Computed values

According to DFT (LDA), a 2D sheet of Cl2 H1 La1 (R3m, No. 160) (1 monolayer) has a calculated lowest direct band-gap energy E_dir of 4.161 eV.

At the MGGAC level, Cd substituting for Al (next to 3 Sb and 1 Se) in Al5Sb3Se3 (Pmm2) (1 in 20) shows a calculated width of the largest electronic gap close to EF of 1.569 eV and a calculated electronic gap between occupied and empty levels of 0.000 eV.

According to optPBE-vdW, AgCu2Al4 (I4mm) has an average DOS within approximately ±0.4 eV of the Fermi level of 0.346 states/eV per atom.

At the DFT (r2SCAN) level, Mg substituting for Mo in beta-MoB2 (R-3m) (1 in 8) shows an average DOS within approximately ±0.4 eV of the Fermi level of 0.222 states/eV per atom.

According to DFT (r2SCAN), the (010) surface of AuCu4 (Immm) (5.3 Å film) (remark: doubtful: the k-mesh, or the interpolation on it, may be too coarse) has an E_vac − EF of 4.56 eV.

According to GAM, the (001) surface of FePd3Cu (Cmcm) (5.8 Å film) has an E_vac − EF of 4.49 eV.

According to DFT (LDA), Br10 Hf3 I2 Ti1 (Cm, No. 8) has a magnetic moment of 0.06 μB per atom.

According to DFT (PBEsol), a Ga-on-Sn substitution (Ga_Sn) (next to 3 In, 4 Ni and 2 Rh) in In3 Ni5 Rh1 Sn3 (Pmm2, No. 25) (site fraction 1/6) has an average DOS within approximately ±0.4 eV of the Fermi level of 0.483 states/eV per atom.

According to DFT (LDA), the (11-20) surface of Cd1 Hg1 O2 (R-3m, No. 166) (film thickness 5.2 Å) has an electron affinity (EA) of 4.27 eV.

At the r2SCAN+D3(BJ) level, neutral H at an interstitial site (H_i) in Se10 Sn4 Ti1 (P-3m1, No. 164) (45 atoms/cell) shows a maximum displacement of a host atom from its unrelaxed position of 0.315 angstrom.

According to DFT (PBEsol), Cu1 Ga1 Mn4 Se8 (I-4m2, No. 119) has an average DOS within approximately ±0.4 eV of the Fermi level of 0.654 states/eV per atom, a spin polarisation in the vicinity of the Fermi level of -4.29 % and a maximum atom-resolved spin moment of 3.411 μ_B.

At the DFT (LDA) level, a neutral vacancy on the Ag sublattice (V_Ag) (site 5 of 6) in Ag10 Ba1 Zn2 (P-1, No. 2) (26 atoms/cell) shows an average DOS within approximately ±0.4 eV of the Fermi level of 0.327 states/eV per atom.

According to HSE12s, the (110) surface of Al1 Pd5 Zn4 (P4/mmm, No. 123) (film thickness 8.8 Å) has a calculated bandgap energy of 0.00 eV.

According to optPBE-vdW, a Pb-on-In substitution (Pb_In) in Ca2 In1 Zn2 (P4/mbm, No. 127) (site fraction 1/6) has an average DOS within approximately ±0.4 eV of the Fermi level of 0.604 states/eV per atom.

According to DFT (r2SCAN), the neutral Y self-interstitial (Y_i) in C1 Fe2 Ge2 Sc1 Y1 (Cm, No. 8) (28 atoms/cell) has an average DOS within approximately ±0.4 eV of the Fermi level of 0.529 states/eV per atom.

At the DFT (r2SCAN) level, the (10-11) surface of Ca2 Sr2 Zn3 (R-3m, No. 166) (film thickness 8.9 Å) shows a surface energy γ of 0.64 J m-2.

At the DFT (r2SCAN) level, Ge1 N8 Sn5 (R-3m, No. 166) shows a density of 7.275 g/cm3, a mean NN distance of 2.082 angstrom, a lattice constant a of 6.320 angstrom, a unit-cell parameter c of 15.40 angstrom, an average distance from Ge to its 4 nearest neighbors of 2.071 angstrom and an average distance from Sn to its 4 nearest neighbors of 2.134 angstrom.

According to DFT (PBEsol), a neutral V vacancy in TaV2Mn3 (P4/mmm) (24-atom cell) has an average DOS within approximately ±0.4 eV of the Fermi level of 0.727 states/eV per atom, a spin polarisation in the vicinity of the Fermi level of -25.75 %, a total spin magnetic moment of the cell of 3.858 μ_B and a maximum atom-resolved spin moment of 0.820 μ_B.

At the DFT (LDA) level, Bi1 Hg5 Te6 (P1, No. 1) (far configuration) shows a calculated electronic gap between occupied and empty levels of 0.000 eV.

According to DFT (r2SCAN), Hg2 O1 Rb4 (C2/m, No. 12) has a shortest interatomic distance of 2.697 angstrom.

At the PBEsol+DMFT level, Ir1 Pd1 Sn1 Zn1 (I-4m2, No. 119) shows a largest screened d-shell local moment in the paramagnetic phase of 0.014 μ_B, a largest equal-time local magnetic moment of any d shell of 0.666 μ_B and a quasiparticle mass renormalization of 1.006.

At the DFT (r2SCAN) level, the (110) surface of Cr3 V5 (P4/mmm, No. 123) (film thickness 6.1 Å) shows a mean NN distance of 2.442 angstrom, a z_max − z_min of the slab's atomic positions of 4.065 angstrom and a shortest interatomic distance of 2.434 angstrom.

According to DFT (PBEsol), a neutral vacancy on the Ta sublattice (V_Ta) in Al1 Ni9 Ta2 (P4/mmm, No. 123) (vs. pure elements, 48 atoms/cell) has a defect formation enthalpy ΔHf of 1.17 eV.

At the PET-OMat-S (machine-learned potential) level, a neutral Ni vacancy (site 5 of 8) in FePtPd2Ni12 (Pmm2) (32-atom cell, from the pure elements) shows a defect formation enthalpy ΔHf of 1.07 eV.